| crystal | space group | case | functional | result | measured |
|---|---|---|---|---|---|
| PbSb2O6-type CaSb2O6 | P-31m | - | r²SCANh | computed VBM–CBM gap 4.68 eV | band gap 3.6 eV (layered structure) |
| GaO₄ScZn | P4₁22 | gap: G0W0 | G0W0@r²SCAN | computed minimum direct G0W0 band gap without excitonic effects 5.66 eV | - |
| Ta2Re | P-3m1 | - | r2SCAN | rigidity modulus 108 GPa; Young's modulus of elasticity 284 GPa | - |
| Cu₂NiO₆Te | I2₁2₁2₁ | - | r²SCAN+U, from the elastic constants | polycrystalline longitudinal sound velocity 6.38 km/s; shear-wave speed in the polycrystal 3.25 km/s; Θ_D (elastic) 487 K | - |
| Ca₂ClP | R3̄m | - | r2SCAN | computed direct band gap 2.12 eV | - |
| BaMnTe₂ | Pnma | - | r²SCAN+rVV10 | density 5.29 g/cc; E_hull (compound itself excluded from the hull) 28 meV atom⁻¹; E_coh 3.98 eV per atom | - |
| Ni₉O₁₀Zn | P1̄ | - | r²SCAN+U | r2SCAN+U BTE phonon MFP at 50% thermal conductivity accumulation at 300 K 89.2 nm; four-phonon contribution to the total scattering rate of heat-carrying phonons at 300 K (BTE, r2SCAN+U) 6.0 % | - |
| Cu₂HgSe₂SiTe₂ | Fmm2 | temperature: 300 | HSE06 | phonon thermal conductivity along c at 300 K from Boltzmann transport calculations with the HSE06 hybrid functional 0.83 W m⁻¹ K⁻¹ | - |
| BiCuPdS₃ | P2₁2₁2₁ | - | r2SCAN | density 6.45 g/cc; E_hull (compound itself excluded from the hull) -40 meV atom⁻¹; E_coh 3.63 eV per atom | - |
| Ag₂PdY | I4/mmm | - | r2SCAN | density 9.04 g/cc; E_hull (compound itself excluded from the hull) 13 meV atom⁻¹; E_coh 3.97 eV per atom; density of states at the Fermi level 0.32 per eV per atom | - |
| InNaO₈W₂ | P2/c | - | r2SCAN | net magnetization 0.00 μB/atom | - |
| pyrite-type MgSe₂ | - | - | r2SCAN | density 4.46 g/cc; E_hull (compound itself excluded from the hull) -12 meV atom⁻¹; E_coh 3.25 eV per atom | - |
| NaCl-type PTm | - | - | linear response in r²SCAN | EPC constant λ 0.10 | - |
| Au₃La₃Sb₄ | I4̄3d | - | r²SCAN+rVV10 | density 9.47 g/cc; E_hull (compound itself excluded from the hull) -71 meV atom⁻¹; E_coh 4.62 eV per atom | - |
| Ca₃Lu₄O₉ | R3 | (011̄2)-oriented surface | r2SCAN | surface formation energy 1.23 J/m^2 | - |
| Al₆Co | Cmcm | - | r2SCAN | heat of formation -0.16 eV per atom | - |
| SrWN3 | P1 | - | HSE06 | electron complexity factor (HSE06) 2.8; HSE06 electron effective mass along the lightest direction 0.49 mₑ; m_e* (HSE06, heaviest direction) 34.7 mₑ; minimum vertical separation between the two lowest conduction bands near the CBM (HSE06) 1.32 eV; assured electron complexity factor (HSE06) 2.3; assured conduction-band density of states effective mass at the HSE06 level 1.68 mₑ | - |
| Ir₅Sn₇ | P4̄n2 | - | r2SCAN | density 12.34 g/cc; E_hull (compound itself excluded from the hull) 144 meV atom⁻¹; E_coh 5.00 eV per atom; density of states at the Fermi level 0.67 per eV per atom | - |
| GaMg₂N₄Sb | Pmn2₁ | - | HSE06 | computed VBM–CBM gap 2.68 eV | - |
| AlI₂Pd₅ | I4/mmm | (001)-oriented surface | r²SCAN+rVV10 | work function Φ 4.65 eV | - |
| CdMg₂S₄Zn | I4̄2m | - | HSE06 | HSE06 maximum zone-center phonon frequency without the non-analytical term correction 343 cm⁻¹; IR intensity of the strongest mode (HSE06) 841 km/mol per formula unit; ΣI_IR/V (all modes, HSE06) 14.80 km/mol per Å³; fraction of the total IR intensity in the strongest line (HSE06) 31 % | - |
| CaO₄Sc₂ | Cmce | - | HSE06 with spin-orbit coupling where it matters, at 300 K | valence-band DOS effective mass m_d* from HSE06 5.51 mₑ | - |
| Al₂S₅SeZn₃ | P1 | temperature: 300 | Boltzmann equation in the hybrid HSE06 | mean phonon thermal conductivity at 300 K from Boltzmann transport with the HSE06 hybrid functional 9.73 W m⁻¹ K⁻¹; HSE06 lattice thermal conductivity along the least conductive direction at 300 K 9.30 W m⁻¹ K⁻¹; max-to-min anisotropy ratio of the phonon thermal conductivity at 300 K from HSE06 BTE calculations 1.10; mean frequency-normalised phonon linewidth at 300 K from HSE06 Boltzmann transport 1.36 %; fractional contribution of the wave-like channel to κ_ph at T = 300 K (BTE, HSE06 force constants) 1.22 % | - |
| O₈SnTi₃ | Immm | - | r2SCAN | density 4.98 g/cc; E_hull (compound itself excluded from the hull) 37 meV atom⁻¹; E_coh 6.26 eV per atom | - |